Calculated properties

crystal; space group; case; functional; remark; result
Pb₂BaTeSe₂; P3̄m1, no. 164; -; r2SCAN+rVV10; -; "shear modulus of elasticity 25 GPa; Young modulus 63 GPa"
Tm₂OS₂; P2₁/c, no. 14; -; DFT-HSE06; 4f levels left out; calculated min. direct gap 3.74 eV
KCu3Co4Mn2O12; P321; -; r2SCAN+U; -; cell volume per atom 11 Å^3/atom
RbThTi2O6; Pm-3m; -; DFT-r2SCAN; -; "ρ 6.93 g/cm3; formation energy with respect to competing phases 97 meV per atom; cohesive energy 6.58 eV atom⁻¹; electronic DOS g(E_F) 0.22 per eV per atom"
CaScSiO₅H; P2₁2₁2₁, no. 19; without spin polarization; DFT-r2SCAN; -; "ρ 3.35 g/cm3; cohesive energy 6.07 eV atom⁻¹"
ZnY₂; Pnma, no. 62; compare: mixture; LDA against the same mixture relaxed again; -; energy above the competing phase assemblage in the local-density approximation -19 meV per atom
SbSCl; R3m, no. 160; -; r2SCAN+rVV10; -; "shear modulus of elasticity 12 GPa; Young modulus 31 GPa"
(201) MgCuO₂ surface; Cmme, no. 67; -; r2SCAN+U+rVV10; -; ionization potential 5.0 eV